Calculated properties

Crystal & Space group & Functional & Mean atomic volume [Å³/atom] \\
\hline
MgYScAu2 intermetallic & I-4m2, tetragonal & HISS & 22.4 \\
tantalum indium selenide TaInSe2 & P-6m2, hexagonal & SCAN+rVV10 & 23.3 \\